CuAsTe (space group Pnma) was studied in r²SCAN, where its resistivity times mean free path along worst axis equals 77.9 ×10⁻¹⁶ Ω m².

Within r²SCAN, Ba7Sr2 (space group P-62m) is found to have a resistivity times mean free path along worst axis of 98.5 ×10⁻¹⁶ Ω m².

Within r²SCAN, Zr6CoCu (space group I4/mmm) is found to have a resistivity times mean free path along worst axis of 22.5 ×10⁻¹⁶ Ω m² and a spin polarisation of current of 4 %.

Within r²SCAN, BaNiGa4 (space group Pmma) is found to have a resistivity times mean free path along worst axis of 21.8 ×10⁻¹⁶ Ω m².

Within r²SCAN, AcIrBeN (space group P4/nmm) is found to have a resistivity times mean free path along worst axis of 293 ×10⁻¹⁶ Ω m².

Within r²SCAN, SrMgAu5 (space group I-4m2) is found to have a resistivity times mean free path along worst axis of 17.7 ×10⁻¹⁶ Ω m².

Within r²SCAN, Y2Ag3Si (space group Fmmm) is found to have a resistivity times mean free path along worst axis of 27.0 ×10⁻¹⁶ Ω m².

Zr2Cu2P3 (space group C2/m) was studied in r²SCAN, where its resistivity times mean free path along worst axis equals 36.9 ×10⁻¹⁶ Ω m².

Within r²SCAN, Pd5Ge (space group Cmmm) is found to have a resistivity times mean free path along worst axis of 29.8 ×10⁻¹⁶ Ω m².

MoRh5Zn4 (space group P4/mmm) was studied in r²SCAN, where its resistivity times mean free path along worst axis equals 14.9 ×10⁻¹⁶ Ω m².

Within r²SCAN, NdPt (space group Pnma) is found to have a resistivity times mean free path along worst axis of 26.3 ×10⁻¹⁶ Ω m².

Within r²SCAN, CaMgSi2 (space group Pnma) is found to have a resistivity times mean free path along worst axis of 58.0 ×10⁻¹⁶ Ω m².

Within r²SCAN, Y3RhSi3 (space group C2/m) is found to have a resistivity times mean free path along worst axis of 38.1 ×10⁻¹⁶ Ω m².

Within r²SCAN, HfRhAl (space group P-62m) is found to have a resistivity times mean free path along worst axis of 27.7 ×10⁻¹⁶ Ω m².

V3Pd6Pt2 (space group P-1) was studied in r²SCAN, where its resistivity times mean free path along worst axis equals 23.8 ×10⁻¹⁶ Ω m².

Sc4PtCu2Ag (space group R-3m) was studied in r²SCAN, where its resistivity times mean free path along worst axis equals 13.5 ×10⁻¹⁶ Ω m².